| formula | symmetry | case | functional | remark | result | experiment |
|---|---|---|---|---|---|---|
| Au-Cu compound Au5Cu4 | - | film with its surfaces parallel to the (001) planes, ≈7 Å thick, Au → Zn substitution at the outermost Au sites | PBEsol | - | mean NN distance 2.510 angstrom; geometric thickness (center to center of the outermost atoms) 5.025 angstrom; distance from a substituted site to the nearest host atom in the film 2.487 angstrom | - |
| Ba2In3GaO8 | R-3m | - | PBEsol | doubtful: the cell and its end members may not have kept one structure | ΔE_mix vs. Fd-3m BaIn2O4 and Fd-3m BaGa2O4 0.670 meV per atom | - |
| Ga2Al | P4/mmm | neutral Ga-on-Al antisite, 54-atom cell, Ga-rich | LDA | doubtful: it includes the strain energy of another functional's geometry | ΔE_f 0.31 eV | - |
| zinc blende CdTe | - | Pt at the Cd position (Pt_Cd), 1-in-16 replacement | r2SCAN | doubtful | theoretical max. energy gap near E_F 0.525 eV | undoped CdTe (F-43m): band gap = 1.56 eV (0 K) |
| Ca-Ir-Sn compound CaIrSn3 | I4mm | neutral H in an interstitial position (H_i), supercell size: 25 atoms, reference: pure elements | HSE06 | doubtful: it includes the strain energy of another functional's geometry | ΔE_f -0.11 eV | - |
| ZnIn2GeN4 | I-42m | - | PBEsol | - | theoretical max. energy gap near E_F 0.411 eV; theoretical gap between the highest occupied and lowest unoccupied levels 0.411 eV | - |
| CsIBr2(10-10) slab | R-3m | 14.8 Å thick film | PBEsol | - | surface energy per unit area 0.10 J/m2 | - |
| C15 ZrCo2 | Fd-3m | Ta at the Zr position (Ta_Zr), 1-in-8 replacement | r2SCAN | - | average DOS within approximately ±0.4 eV of the Fermi level 1.218 states/eV per atom | - |
| titanium platinum antimonide (Ti10PtSb5) | I422 | neutral Ti vacancy (V_Ti) (6-fold site), supercell size: 32 atoms, reference: pure elements | r2SCAN | - | ΔE_f 1.76 eV | - |
| zirconium molybdenum ruthenium silicide (Zr3MoRu2Si3) | Cm | Ta at the Zr position (Ta_Zr) (site 1 of 2), 1-in-9 replacement | HSE06 | - | average DOS within approximately ±0.4 eV of the Fermi level 0.260 states/eV per atom | - |
| Ag-Al compound Ag7Al3 | P1 | neutral Ag vacancy (V_Ag) (site 5 of 7), simulation box of 30 atoms | LDA | - | average DOS within approximately ±0.4 eV of the Fermi level 0.286 states/eV per atom | - |
| Nb-Mn-Ir-Al compound NbMnIrAl | F-43m | (1 1 0) surface plane, 6.4 Å thick film | PBEsol | - | theoretical energy gap 0.00 eV | - |